DFT results

At the DFT (r2SCAN) level, a Zn atom (bonded to 4 O at 1.89 to 2.05 Å) (the higher in coupling of 2 such) in amorphous InGaZnO_x (In/Ga/Zn molar ratio 3/2/1) (defect-free quenched configuration #2) (remark: such values missed their lab check; a learned potential made the glass) shows a ⁶⁷Zn NMR quadrupolar coupling parameter C_Q of 21.2 MHz and an EFG asymmetry parameter η of 0.63.
At the DFT (r2SCAN) level, an O atom (bonded to 3 In and 1 Zn; 2.98 Å from the defect) at an O vacancy holding two H (charge 0; as two H on metals; the missing O was bonded to 2 In and 1 Zn; nearest metals In at 2.1 Å, In at 2.1 Å, Zn at 2.2 Å, In at 3.2 Å and Zn at 3.2 Å) in amorphous InGaZnO_x (In/Ga/Zn molar ratio 5/1/3) (remark: such values missed their lab check; a learned potential made the glass; the sign means little, as η is near 1) shows a ¹⁷O QCC (C_Q) of 2.11 MHz and an EFG asymmetry parameter η of 0.93.
According to transition-state theory on CCSD(T)//PBE0-D3(BJ), the gas-phase reaction Si(NEt2)(OMe)3 → Si(NHEt)(OMe)3 + C2H4 (remark: not checked against measurements) has a log10 k∞ (s⁻¹) at 200 °C of -18.9, a log10 k∞ (s⁻¹) at 300 °C of -13.3 and a log10 k∞ (s⁻¹) at 400 °C of -9.3.
At the hybrid DFT (HSE06) level, N on As's site next to a vacancy of As in zinc-blende GaAs (F-43m) (in its lowest form at each charge) shows a shift of the defect formation energy on -1.5% hydrostatic volume change, q = -1, Fermi level pinned at the valence band maximum of -374 meV, a shift of the defect formation energy on +1.5% hydrostatic volume change, q = -1, Fermi level pinned at the valence band maximum of 344 meV, an E_f(ε) − E_f(0) for charge state q = -1 with E_F at the VBM, biaxial strain ε = -2% in the (001) plane, most favorable orientation of -1079 meV, an E_f(ε) − E_f(0) for charge state q = -1 with E_F at the VBM, biaxial strain ε = +2% in the (001) plane, most favorable orientation of 170 meV, an E_form(ε = -1%) − E_form(ε = 0), uniaxial σ ∥ [110], q = -1, E_F = E_V, lowest-energy orientation of -292 meV and an E_form(ε = +1%) − E_form(ε = 0), uniaxial σ ∥ [110], q = -1, E_F = E_V, lowest-energy orientation of 33 meV.
At the CCSD(T)//ωB97X-D3(BJ) level, the gas-phase dissociation RhMeCl2 → RhCl2 + CH3 (remark: not checked against measurements; a ground state's spin is unsure) shows a D_0 of 2.05 eV.
According to LDA on r²SCAN+rVV10 geometries, a free-standing (011) film of 8 cation layers cut from polar orthorhombic (Pca21) ZrO2 (polar axis c, at -1.5% biaxial strain, with 1 × (OH⁻ added on the positive face and H⁺ added on the negative face) per 37 Å² cell) (remark: not checked against measurements; rough, as the bare film leaves this phase) has an E_ads per charge pair put on the faces of the bare film by taking up H2O (negative if favourable) of -0.980 eV.
According to rev-vdW-DF2//r²SCAN+rVV10, HCl adsorbed on the hydroxylated monoclinic HfO2 (-111) surface (2.3 terminal OH/nm² and 2.3 bridging OH/nm²) (intact molecule, surface coverage 0.76 nm^-2) (remark: not checked against measurements; at best metastable, as a reacted form is lower in r2SCAN+rVV10) has an E_ads (negative for stable adsorption) of -0.51 eV.
According to DFT (r2SCAN), interstitial O in a non-crystalline In-Ga-Zn mixed oxide (In:Ga:Zn = 2:1:2 by moles of metal) (at a site where it rests at charge 0 as a peroxide ion, with O bonded to Ga at 1.98 Å, In at 2.24 Å, and O bonded to Zn at 1.95 Å, Zn at 1.99 Å, Fermi level at the conduction band minimum, against ½O2) (remark: a learned potential made the glass; not checked against measurements, and a related check on crystals missed; a single hole may be bound too weakly; one site in one model; a lower form of another sort isn't counted; the holes would rather be in the valence band) has a formation energy at charge -1 of 0.46 eV.
At the PBE0-D3(BJ)/SMD//B3LYP-D4 with 12 explicit outer waters level, the aqueous equilibrium [Fe(NH2OH)(H2O)5]³⁺ ⇌ [Fe(NH2O)(H2O)5]²⁺ + H⁺ (ligand, in any protonation state: hydroxylamine) (remark: the same calculation in ωB97M-V/SMD missed its lab check; the method's mean absolute error on like measurements is 2.2 log units; a ligand is largely a radical, so the oxidation state is only formal) shows an ionisation constant pKa at 25 °C of 2.7.
At the PBE0-D3(BJ) level, the gas-phase reaction SnCl3(OMe) → SnHCl3 + HCHO (remark: not checked against measurements) shows an enthalpy of reaction at 298 K of 108.7 kJ mol⁻¹ and an entropy of reaction at 298 K and 1 bar of 145 J/(mol K).
At the DD-PBE0 on HSE06 geometries level, Zr at an interstitial site (Zr_i) in diamond cubic silicon (Fd-3m, cubic) (charge 0, spin 1, about C3v symmetry, nucleus: Si with 4 Si at 2.33 to 2.35 Å, 4.54 Å from the atom with the most spin, mean of 6 alike) (remark: the ground state is unsure; not fully relaxed; the isotropic part lacks core polarization) shows an A_iso(²⁹Si) of -9.85 MHz and an axial spin-dipolar term b of the ²⁹Si A-tensor (A∥ = a_iso + 2b) of -0.12 MHz.
According to HSE06 on r²SCAN geometries, an O vacancy holding one H (charge 0; as H on metal; the missing O was bonded to 1 In, 2 Ga and 1 Zn; nearest metals Ga at 1.7 Å, In at 1.8 Å, Ga at 2.1 Å, Zn at 2.6 Å and Zn at 3.6 Å) in amorphous In-Ga-Zn oxide (In:Ga:Zn = 1:2:1) (remark: not checked against measurements; a learned potential made the glass; this form is never the stable one in HSE06) has an RMS field spread σ_B of the whole In, Ga and H EPR hyperfine pattern about its center of gravity of 161.9 mT, a residual In, Ga and H hyperfine-induced ESR width without the dominant nucleus (SD of the full spectrum about its centre) of 57.9 mT and a PR_spin (fraction of cell, ≈170 atoms) of 0.048.
According to ωB97M-V/SMD//B3LYP-D4, the second intermediate in the aqueous cleavage of the Si-N bond of SiF-NH at a corner of the cage Si4(NH)6, whose other corners bear H (a cluster model of silicon nitride) by water (helped by H3PO4) (3 further explicit waters, etchant at 1 mol/L, associative path; at this point: adduct) has a bond order (Wiberg) of the Si–N linkage to the departing fragment of 0.75, an intrinsic atomic orbital (IAO) charge on the Si center of 1.81 e, an IAO-derived partial atomic charge on the N being displaced of -1.20 e and a Si-O Wiberg bond order (new bond) of 0.72.
At the transition-state theory on optB88-vdW//r²SCAN+rVV10 level, the reaction [C3H8Si]H* + RuO4 → [C3H8Si]ORuO2(OH)* at a full inhibitor layer of (dimethylamino)trimethylsilane (bound by SiMe3(NMe2) + H* → SiC3H9* + C2H7N; 2.8 per nm²), less one molecule per cell, on a-SiO2 with a surface OH coverage of 4.1 per nm² (lateral cell area 1.45 nm², under 10 Pa of gas) (remark: not checked against measurements; one patch of a glass that a learned potential made; the slab has a lower form; with estimated vibrations) shows an Arrhenius E_a of the reaction from the adsorbed state at 250 °C of 1.28 eV, a decadic logarithm of the rate coefficient in s⁻¹ for reaction out of the adsorbed state at 250 °C of -0.7, a log10 of the reverse rate constant in s⁻¹ at 250 °C of 0.0 and a log10 of the reaction probability at 250 °C of -12.1.
According to DFT-LDA, wurtzite GaN with Y on 50% of the cation sites (stress-free, one quasi-random Ga24Y24N48 cell, lowest unconstrained path found for polarization reversal in 48 formula units) (remark: not checked against measurements) has a ΔE_sw (switching barrier) of 37.6 meV per formula unit.
According to PBE0-D3(BJ)/SMD//B3LYP-D4, the aqueous cleavage of the Si-N bond of Si(CH3)2(NH2)-NHSiH3 (a cluster model of SiCN) by HF with H3O⁺ (3 further explicit waters, etchant at 1 mol/L, its parts already together, associative path) (remark: this method missed its lab check; ωB97M-V's Si-N barriers are far below those from measured etch rates) has an effective activation Gibbs energy at 25 °C (maximum rise above the lowest preceding minimum, reactants included) of 31.8 kJ mol⁻¹ and a common logarithm of the transition-state theory (TST) rate per bond per second with 1 molar pre-associated etchant at 25 °C of 7.2.
According to RPBE ΔSCF on r²SCAN+rVV10 geometries, a C atom (bonded to H and 2 C, and to Ni of the surface; one of 2 alike) of intact adsorbed benzene on pristine NiSi(010) in the Pnma setting with b as the smallest lattice parameter (adsorbate coverage of 0.89 per nm²) (remark: not checked against measurements; the thin slab distorts; the surface is metastable, as it has a lower form) has a core-level C 1s binding-energy shift (relative to C bonded to H and 2 C in gaseous C6H6, after adding the adsorbate-free surface's work function) of -1.23 eV.
According to ωB97M-V/C-PCM//B3LYP-D4, the reaction Si(OSiH3)F2-OSiH3 + HF + H3PO4 (aq, Si-O cleavage, SiO2 cluster model) (explicit solvation by 3 extra waters, 1 molar etchant in preassociated form, associative channel) (remark: this method missed its lab check) has an effective activation Gibbs energy at 25 °C (maximum rise above the lowest preceding minimum, reactants included) of 67.4 kJ mol⁻¹ and a common logarithm of the transition-state theory (TST) rate per bond per second with 1 molar pre-associated etchant at 25 °C of 1.0.
At the optB88-vdW//rev-vdW-DF2 level, *SiCl3F → *SiCl2F + *Cl on Mo5Si3(110) (Si-terminated) (remark: not checked against measurements) shows an energy of reaction with all species adsorbed separately of -1.45 eV.
According to transition-state theory on optB88-vdW//r²SCAN+rVV10 (no better than guessing on published processes), the initial uptake of MoO2Cl2 after the inhibitor (dimethylamino)trimethylsilane (100 Pa; a layer with a one-molecule gap in each cell wherever it stays, which leaves bare HfO2 with none) on bare Mo(110) versus bare amorphous HfO2 (precursor at 10 Pa) (remark: r2SCAN+rVV10 missed its lab check on sticking probabilities; first steps on ideal surfaces, not a film's selectivity; one patch of a glass that a learned potential made; this approach missed its lab check on selectivity; uptake on Mo(110) may be too high; uptake on bare HfO2 may be too high) has a log10 of the uptake rate on Mo(110) over that on bare HfO2 (250 °C) of 0.0 and a log10 of the uptake rate on Mo(110) over that on bare HfO2 (400 °C) of 0.0.
According to LAK + Landauer transport, interstitial B at the Σ3 (112)[1-10] symmetric tilt grain boundary in CsCl-type RuAl (solute concentration per unit boundary area: 4.59 nm⁻²) (remark: the same calculation in r2SCAN missed its lab check on pure metals' clean boundaries; may not be converged) has an increase in resistance-area product over the clean boundary of 0.871 fΩ m², an area-specific resistance of 1.57 fΩ m², an average reflection probability R of 68.1 % and a G/A (Landauer) of 0.4346 ×10¹⁵ S/m².
At the B3LYP-D4/C-PCM level, the intermediate in the aqueous cleavage of the Ge-Si bond of GeH-Si at a corner of a ten-atom cage cut from silicon and capped with H, as on a (111) face, with Si elsewhere (a cluster model of SiGe) by F⁻ (3 further explicit waters, etchant at 1 mol/L, direct path with no adduct; at this point: with the bond broken and a new group on the center) shows a Ge-Si bond distance (bond to the leaving group) of 4.421 Å.
At the RPBE//r²SCAN+rVV10 level, the etch step *RuCl + *Cl → RuCl2(g) (the Ru is an adatom, and takes Cl from the terrace) on Ru(0001) with 6.0 Cl per nm² on its terrace (1.01 nm² cell) (remark: not checked against measurements; the open-shell product is less sure) shows a desorption energy (E_des) of the gas-phase product of 2.56 eV and a ΔE_des of the volatile product from its most stable adsorbed configuration located of 2.87 eV.
At the DFT (r2SCAN) level, the 13 non-hydroxyl O atoms (those within 4 Å of the defect) at interstitial H (charge +1; as a hydroxyl; nearest metals Ga at 2.5 Å, Ga at 2.5 Å, Ga at 2.7 Å, Ga at 3.3 Å and Ga at 3.5 Å) in amorphous In-Ga-O with In:Ga = 1:2 (remark: not checked against measurements; a learned potential made the glass; without the cell's charged background, about 0.2 eV higher per unit of positive charge) shows a site-averaged initial-state O 1s CLBE shift relative to the same sites without the defect of 0.14 eV.